Computed values

Within DFT-HSE06, a Sr_Ga center in GaN (charge +1, spin 1, about Cs symmetry, nucleus: Ga with 4 N at 1.93 to 1.95 Å, 4.64 Å from the atom with the most spin, mean of 2 alike) (remark: rough, as it's sensitive to the k-mesh; the isotropic part lacks core polarization) is found to have an isotropic hyperfine parameter a(⁶⁹Ga) of -3.61 MHz and a b(⁶⁹Ga) (axial hf term, A∥ = a + 2b) of 1.53 MHz. Within DFT-r2SCAN, an O atom (bonded to 1 In and 2 Ga; 3.97 Å from the defect) at an O vacancy holding one H (charge +1; as H on metal; the missing O was bonded to 3 In and 1 Ga; nearest metals In at 2.0 Å, In at 2.1 Å, Ga at 2.4 Å, In at 2.6 Å and In at 3.8 Å) in amorphous InGaO_x (In/Ga = 1/1) (remark: not checked against measurements; a learned potential made the glass; without the cell's charged background, about 0.2 eV higher per unit of positive charge; with the core hole its sign may differ) is found to have an initial-state ΔBE(O 1s) vs. the O mean in the defect-free film of 0.03 eV and an O 1s BE shift (initial state only, same atom, defective minus pristine) of -0.01 eV. Within DFT-r2SCAN, a Ga atom (neighbours O at 1.83, 1.84, 1.85 and 1.89 Å; nearest metal Zn at 3.24 Å) in amorphous In-Ga-Zn-O (In:Ga:Zn = 1:4:1) (non-defective cell, melt-quench realization 3) (remark: not checked against measurements; a learned potential made the glass) is found to have an initial-state ΔBE(Ga 1s) vs. the Ga mean in the defect-free film of -0.04 eV. Within rev-vdW-DF2 on r2SCAN+rVV10 geometries, the reaction Si-Si + H2 → Si-H + H-Si of one molecule with one Si-Si bond in Si-rich hydrogenated amorphous silicon nitride (a-SiN:H, 13 at.% H, Si₅₂N₅₆H₁₆ supercell) (at the bond with the lowest-energy activated complex found) (remark: barely checked against measurements; the glass is a bond-switching model; probably about 0.2 eV too low, to judge by coupled cluster on molecules) is found to have an activation energy relative to the molecule's lowest-energy state next to the bond of 1.58 eV. Within DFT-HSE06, C on O's site with added H near the interface of amorphous Al2O3 on amorphous InGaZnO4 (0.1 Å into the amorphous InGaZnO4 from interface 2) (remark: one site in one model; includes a wider rearrangement of the stack; an unsure charge correction; its depth differs with its charge; the passivant doesn't stay bonded at the defect; not checked against measurements) is found to have a reaction energy of passivation with H₂ as the atomic reservoir, EF at midgap of amorphous InGaZnO₄ (negative if exothermic) of -1.61 eV. Pd on Al's site in YAl3N4 [Cm] (an ordered alloy, on the 2a site with 4 N neighbours at a mean 1.95 Å) was studied in DFT-HSE06, where its distance between Pd and its nearest neighbor N in the +3 charge state equals 1.82 Å, its Pd displacement from the ideal lattice site, charge state +3 equals 0.62 Å, its distance between Pd and its nearest neighbor N in the +2 charge state equals 1.92 Å, its Pd displacement from the ideal lattice site, charge state +2 equals 0.80 Å, its distance between Pd and its nearest neighbor N in the 0 charge state equals 1.96 Å and its Pd displacement from the ideal lattice site, charge state 0 equals 0.20 Å. Within PBE0-D3(BJ) on r2SCAN+rVV10 geometries, one H2 molecule in amorphous-phase Sc₂O₃ (at the minimum-energy site of one simulation cell, centre 1.95 Å from the closest atom of the guest-free glass, closest contact H···O = 1.85 Å) (remark: not checked against measurements; a learned potential made the glass; bonds of the glass change; for the intact gas, which may also react with the glass) is found to have an incorporation energy relative to the isolated gas species (negative if bound) of 0.53 eV. An O atom (neighbours Ga at 1.86 Å (which has 4 O), In at 2.13 Å (5 O), In at 2.14 Å (6 O); 3.25 Å from the defect) at an O vacancy (charge +2; the missing O was bonded to 2 In and 1 Ga; nearest metals In at 2.1 Å, In at 2.4 Å, Ga at 2.8 Å, Ga at 3.1 Å and Zn at 3.3 Å) in amorphous In-Ga-Zn oxide (In:Ga:Zn = 2:3:1) was studied in r2SCAN with a full core hole (remark: such values missed their lab check; a learned potential made the glass; includes a lasting rearrangement of the glass), where its O K-edge XAS onset shift vs. the same atom in the defect-free structure equals -0.55 eV and its O K-edge NEXAFS centroid shift referenced to the same atom without the defect equals 0.30 eV. An ordered monolayer of the phosphonic acid C7H9O3P (R-PO(OH)2 → RPO3H* + H*, R = benzyl, H* on a surface anion) on HfO₂(1̄11) (monoclinic, clean surface) (2.29 molecules/nm², 1 per cell) was studied in rev-vdW-DF2 (remark: this kind of calculation missed its lab check; such changes were mostly too negative; protons moved, so the layer isn't quite the equation's product), where its ΔWF upon coating (vacuum-level offset, band bending not included) equals -0.92 eV. Within rev-vdW-DF2, dissociation of adsorbed CH₃C(CH₂)NC(CH₃)NCH(CH₂)CH₂ into CH₂CH(CH₂)NC(CH₃)NC(CH₂)CH₂* and H* on Al-terminated NiAl(100) (remark: this method missed its lab check) is found to have a reaction barrier measured from the adsorbed reactant of 0.67 eV. Within rev-vdW-DF2//r2SCAN+rVV10, the reaction Sn(NMe2)4 → Sn(NMe2)3* + NMe2* (dissociative adsorption) on bare Ge(100)-p(2×2), buckled-dimer reconstruction (lateral cell area of 1.28 nm²) (remark: not checked against measurements) is found to have an E(product) − E(separated reactants) of -3.27 eV and a best-site reaction energy, separated reactants to product (best of the sites found) of -3.63 eV. Within r2SCAN+rVV10 on rev-vdW-DF2 geometries, an ordered monolayer of the phosphonic acid C18H39O3P (R-PO(OH)2 → RPO3* + H2, R = octadecyl) on bare (110)-oriented tantalum surface (remark: this kind of calculation missed its lab check) is found to have a most stable coverage by energy per molecule (among 3.72, 4.35 and 5.21) of 3.72 molecules/nm². gaseous CoF(CO)2 (name: dicarbonylfluorocobalt) was studied in G0W0@ωB97X-D3(BJ)//ωB97X-D3(BJ) (remark: not checked against measurements), where its ionisation energy of occupied level 19, counted from the highest, degenerate levels grouped equals 17.3 eV, its ionisation energy of occupied level 20, counted from the highest, degenerate levels grouped equals 20.0 eV, its ionisation energy of occupied level 21, counted from the highest, degenerate levels grouped equals 20.2 eV, its ionisation energy of occupied level 22, counted from the highest, degenerate levels grouped equals 33.2 eV and its ionisation energy of occupied level 23, counted from the highest, degenerate levels grouped equals 36.1 eV. The etch step (*N)SiF3 + HF(g) → *NH + SiF4(g) (HF breaking the last Si-N back bond; once the site has reacted with 2 HF) on a-Si₃N₄ with 4.3 NH₂/nm² and 4.3 NH/nm² (initial d(Si-F) = 1.57, 1.58, 1.59 Å and d(Si-N) = 1.68 Å at the reacting Si, 1.68 Å bond broken, cell area 1.16 nm²) was studied in HSE06-D3(BJ)//r2SCAN+rVV10 (remark: r2SCAN+rVV10 missed its lab check on barriers; a higher saddle may lie on the way; its edge-sharing tetrahedra may be unusually reactive; one patch of a glass that a learned potential made; one site of one small amorphous model; the reference surface relaxed to a lower form; the surface is metastable, as it has a lower form), where its reaction barrier measured from the adsorbed initial state equals 1.73 eV, its energy of the transition state with respect to the infinitely separated reactants equals 0.96 eV and its backward activation energy Ea,b (adsorbed products as reference) equals 2.02 eV. A Cl atom (in Cl3Hf; bonded to Hf, and to W of the surface) of the adsorbed product of the step HfCl4 → HfCl3* + Cl* on W(110) with one threefold-site O atom per two top-layer W atoms (2×1 periodicity) (at a coverage of 0.88/nm²) was studied in RPBE ΔSCF on r2SCAN+rVV10 geometries (remark: not checked against measurements; the product may have lower forms), where its ΔBE(Cl 2p3/2) vs. Cl bonded to Hf in HfCl₄(g) (adsorbate-free surface work function Φ added) equals -1.87 eV. The Si_Ge–Y_Ge center in α-quartz GeO₂ (charge -1, C1 symmetry, local vibrational mode: the 5th highest of 7, in a phonon gap) was studied in DFT-r2SCAN (remark: the structure may be metastable in r2SCAN), where its fractional contribution to the kinetic energy of the mode from one oxygen atom located 1.58 Å from the defect silicon equals 0.23, its KE(O)/KE(mode) for O at 1.64 Å from defect Si (higher ratio of 2 such atoms) equals 0.22, its fractional contribution to the kinetic energy of the mode from one oxygen atom located 1.65 Å from the defect silicon equals 0.17, its fraction of the mode's kinetic energy localized on the defect's Si atom equals 0.15, its KE(O)/KE(mode) for O at 1.64 Å from defect Si (lower ratio of 2 such atoms) equals 0.08 and its kinetic energy distribution (KED) fraction for one yttrium atom in the vicinity of the defect equals 0.02. a free-standing (101) slab of nonpolar orthorhombic (Pbcn) Hf₀.₅Zr₀.₅O₂ with 8 cation layers (indices defined for lattice constants 4.9, 5.7, 5.2 Å, hafnium and zirconium occupying alternate planes, double-sided adsorption with 2 H₂O per side in a 41 Å² cell) was studied in one-shot HSE06 on r2SCAN+rVV10 orbitals and geometries (remark: this method missed its lab check; it may have no barrier to the lower form; sensitive to the arrangement of H; only metastable; the k-mesh can miss a band edge), where its bulk-referenced ionization potential on the side with the higher vacuum level equals 7.78 eV and its ionisation potential from the bulk valence band maximum at the lower-vacuum-level face equals 7.66 eV. Within HSE06 on r2SCAN geometries, a Zn atom (bonded to 4 O; 3.88 Å from the defect) at an O vacancy (charge +2; the missing O was bonded to 2 Ga and 1 Zn; nearest metals Ga at 2.0 Å, Ga at 2.4 Å, Zn at 2.7 Å, Ga at 3.5 Å and Ga at 3.7 Å) in amorphous Ga-Zn oxide (Ga:Zn = 1:1) (remark: such values missed their lab check; a learned potential made the glass) is found to have a C_Q(⁶⁷Zn) of 28.1 MHz. α-Ga₂O₃ (R-3c) with Sb/(Sb+Ga) = 6.25% (2.6×10²¹ cm⁻³) (periodic charge-neutral doping, pristine r2SCAN lattice constants, SOC not included) was studied in HSE06 on r2SCAN geometries (remark: not checked against measurements; one dopant per cell can't show mixed charge states), where its number of free charge carriers in the host bands per impurity atom equals 0.00. Within transition-state theory on ωB97M-V//r2SCAN+rVV10 with a CCSD(T) cluster correction, the reaction O-H* + SiH3(NiPr2) → O-SiH3* + HNiPr2 (first ligand exchange) on α-quartz SiO2(10-10) with 7.6 vicinal silanols per nm² (1.31 nm² cell) (remark: r2SCAN+rVV10 missed its lab check on barriers; this method's largest rise lies between other states) is found to have a log10[k(100 °C)/s⁻¹], starting from an intermediate of 11.5, a log10[k(200 °C)/s⁻¹], starting from an intermediate of 11.8, a log10[k(300 °C)/s⁻¹], starting from an intermediate of 12.0 and a log10[k(400 °C)/s⁻¹], starting from an intermediate of 12.1. Within DFT-r2SCAN, a Ga atom (bonded to 4 O; 3.46 Å from the defect) at an O vacancy holding one H (charge +1; as H on metal; the missing O was bonded to 2 Ga and 2 Zn; nearest metals Zn at 1.9 Å, Ga at 1.9 Å, Zn at 2.4 Å, Ga at 2.4 Å and Zn at 3.4 Å) in amorphous GaZnO_x (Ga/Zn = 2/1) (remark: not checked against measurements; a learned potential made the glass; without the cell's charged background, about 0.2 eV higher per unit of positive charge; with the core hole its sign may differ) is found to have an initial-state ΔBE(Ga 1s) vs. the Ga mean in the defect-free film of -0.05 eV and a Ga 1s BE shift (initial state only, same atom, defective minus pristine) of 0.19 eV. Within DFT-r2SCAN, an O atom (bonded to 3 In and 1 Ga; 3.47 Å from the defect) at interstitial H (charge +1; as a hydroxyl; nearest metals Ga at 2.3 Å, In at 2.7 Å, Ga at 3.1 Å, In at 3.3 Å and Ga at 3.3 Å) in amorphous InGaO_x (In/Ga = 1/2) (remark: such values missed their lab check; a learned potential made the glass) is found to have a C_Q(¹⁷O) of 3.21 MHz and an electric field gradient asymmetry parameter of 0.86. Within PBE0-D3(BJ)//ωB97X-D3(BJ), the gas-phase dissociation BMe2(tBu) → BMe(tBu) + CH3 (remark: not checked against measurements) is found to have a BDE at 0 K of 4.27 eV. Within PBEsol on r2SCAN geometries, a single interstitial Au atom in a-Si₂N₂O (q = 0 e, averaged over the simulation cells) (remark: not checked against measurements; a learned potential made the glass; charge or spin leaves the guest in some cells; a lower path may be missing) is found to have an overall barrier to travel 10 Å from the most stable position of 2.07 eV.